Simulation summary

Task: estimate the vdW-DF result for a two-dimensional crystal of MoSeTe (remark: doubtful).
Answer: conduction band minimum below the vacuum level 3.73 eV

Task: estimate the PBEsol result for a two-dimensional crystal of Sb₂Se₂Te (-1.6% biaxial strain in its plane) (remark: doubtful).
Answer: conduction band minimum below the vacuum level 4.44 eV

Task: estimate the HSE03 result for a two-dimensional crystal of BiInS₃.
Answer: conduction band minimum below the vacuum level 5.81 eV

Q: What does PBE+SOC give for a two-dimensional crystal of WTe₂?
A: The conduction band minimum below the vacuum level is 3.67 eV.

Q: What does PBEsol give for a two-dimensional crystal of GeSe (-1.5% biaxial strain in its plane)?
A: The conduction band minimum below the vacuum level is 3.38 eV.